Simulation summary

low-density amorphous InGaZnO4 (5.24 g/cm³), O atom (bonded to 1 In and 2 Ga; 3.46 Å from the defect) at an O vacancy (charge +2; the missing O was bonded to 2 In and 2 Zn; nearest metals In at 2.0 Å, Zn at 2.2 Å, Zn at 2.3 Å, Ga at 3.4 Å and Ga at 3.8 Å) by HSE06 on r²SCAN geometries (remark: such values missed their lab check; a learned potential made the glass; includes a lasting rearrangement of the glass) → ¹⁷O quadrupolar coupling constant C_Q 6.32 MHz